Calculated properties

| Formula | Space group | System | Method | Remark | Result |
|---|---|---|---|---|---|
| alpha-Ge | - | nitrogen at a substitutional site neighboring boron at a substitutional site, M_tot = 0 μ_B at q = 0, M_tot = 1 μ_B at q = -1 | r²SCAN | the pair isn't bound at some charges; such energies were too low in their lab check | vertical optical emission energy, conduction band to defect, charge 0 before capture 0.06 eV; vertical absorption energy for exciting an electron from the defect at charge -1 to the conduction band 0.15 eV; Eem^vert (h⁺ capture, initial q = -1) 0.29 eV; vertical valence-band-to-defect transition energy, initial charge 0 0.39 eV |
| RhSi | Pnma, orthorhombic | unsupported Ø 0.61 nm nanowire with [100] axial orientation, made, 12 atoms per unit cell, composition Rh₆Si₆ | r²SCAN | not checked against measurements; magnetic here, unlike the bulk, perhaps spuriously | excess energy with respect to bulk at 0 K 1.199 eV/atom; excess energy per unit nominal surface area at 0 K 2.16 J/m^2 |
| interstitial metal atom, Cr, in a-SiN:H with hydrogen concentration of 20 at.% | - | q = 0, mean over supercells | PBEsol on r2SCAN geometries | not checked against measurements; the glass is a bond-switching model; a lower path may be missing; the guest binds to a flaw of the glass in some cells | overall barrier to travel 10 Å from the most stable position 2.51 eV |
| amorphous indium gallium zinc oxide with an atomic ratio of In:Ga:Zn = 2:1:2 | - | O atom (bonded to 2 Ga and 1 Zn; 3.00 Å from the defect) at an O vacancy (charge +2; the missing O was bonded to 2 In, 1 Ga and 1 Zn; nearest metals Zn at 2.0 Å, Ga at 2.5 Å, In at 2.6 Å, In at 2.7 Å and Ga at 2.8 Å) | r²SCAN | such values missed their lab check; a learned potential made the glass | nuclear quadrupole coupling constant C_Q of ¹⁷O 5.44 MHz; quadrupole asymmetry parameter η 0.29 |